Calculated properties

[r²SCAN] MnPd3Au2 intermetallic (No. 65): logarithmic volume derivative of the magnetic moment = 0.08, B = 158 GPa